Q: What does PET-OMat-S (machine-learned potential) give for MoO₆W in Cmm2 (started as Cmm2 (form 2)) (remark: doubtful: a label or description may not fit the structure that was computed)?
A: The relative energy E_rel with Cmm2 (form 1) taken as zero is -0.090 meV per atom.